First-principles data

- LiCa (space group Pm3̄m, cubic): MS2 N(E) within ~0.2 eV of EF 0.900 states/eV per atom, average vF 5.607 10⁵ m/s
- strontium digermanide (SrGe₂) (space group R3̄m, rhombohedral): PBEsol N(E) within ~0.2 eV of EF 0.173 states/eV per atom, average vF 4.743 10⁵ m/s, Voigt–Reuss–Hill shear modulus 38.16 GPa, Hill Young's modulus EH 91.50 GPa, elastic constant C11 99.96 GPa, elastic constant C12 25.76 GPa
- Ga3NAs2 (space group Imm2): optB88-vdW N(E) within ~0.2 eV of EF 0.037 states/eV per atom
- Hf₃Te₂ (space group I4/mmm, tetragonal), uniaxial strain ∥ [100]: +4.5%: HSE06+D3(BJ) N(E) within ~0.2 eV of EF 0.329 states/eV per atom, strain energy 18.57 meV atom⁻¹, uniaxial stress (+ tensile, − compressive) 5.328 GPa
- CdAuCs₂I (space group P4/nmm, tetragonal): WC N(E) within ~0.2 eV of EF 0.283 states/eV per atom
- AlCu₂Ni (space group F4̄3m, cubic): PBEsol N(E) within ~0.2 eV of EF 0.396 states/eV per atom, average vF 8.170 10⁵ m/s, Voigt–Reuss–Hill shear modulus 41.09 GPa, Hill Young's modulus EH 114.0 GPa, elastic constant C11 172.1 GPa, elastic constant C12 167.1 GPa
- CuNiRhHf (space group Pmmm, orthorhombic), -0.8% equibiaxial strain in (001): LDA N(E) within ~0.2 eV of EF 0.294 states/eV per atom, average vF 2.903 10⁵ m/s, strain energy 1.777 meV atom⁻¹, mean in-plane stress (negative in compression) -2.655 GPa
- Sr2CuO3 (space group Immm), -2% uniaxial strain along [001]: r²SCAN N(E) within ~0.2 eV of EF 0.110 states/eV per atom, strain energy 3.567 meV atom⁻¹, uniaxial stress (+ tensile, − compressive) -4.036 GPa
- Zr2NiSi (space group P21/m): HSE06 N(E) within ~0.2 eV of EF 0.637 states/eV per atom
- In₂Mg₆O (space group P4/mmm, tetragonal): PBEsol+SOC (remark: doubtful: the average over energy may be far from the value at the Fermi level itself, and can even change the other way) N(E) within ~0.2 eV of EF 0.309 states/eV per atom
- nickel(II) telluride (NiTe) (space group R3̄m, rhombohedral), uniaxial strain ∥ [11̄00]: -2%: r2SCAN-L N(E) within ~0.2 eV of EF 0.687 states/eV per atom, average vF 4.895 10⁵ m/s
- CdPd₇ (space group Fm3̄m, cubic), uniaxial strain ∥ [110]: +2.4%: HISS (remark: doubtful) N(E) within ~0.2 eV of EF 0.844 states/eV per atom, strain energy -0.643 meV atom⁻¹, uniaxial stress (+ tensile, − compressive) 0.394 GPa
- Al₃CoRu₂ (space group P4/mmm, tetragonal): r²SCAN N(E) within ~0.2 eV of EF 0.616 states/eV per atom
- Sc₂S (space group P6₃mc, hexagonal): HSE06 N(E) within ~0.2 eV of EF 0.704 states/eV per atom
- Ag5Sn (space group R32), +3.6% biaxial strain in the (10-10) plane: r²SCAN N(E) within ~0.2 eV of EF 0.249 states/eV per atom, strain energy 17.17 meV atom⁻¹, mean in-plane stress (negative in compression) 4.083 GPa
- VTi₂Si₆ (space group C222, orthorhombic): LAK N(E) within ~0.2 eV of EF 0.308 states/eV per atom